Computed values

Q: What does r²SCAN+rVV10 give for SrZnSbBr (R-3m)?
A: The mean Sr Bader volume is 19.9 Å^3, the mean Zn Bader volume is 18.0 Å^3, the mean Sb Bader volume is 39.3 Å^3 and the mean Br Bader volume is 42.5 Å^3.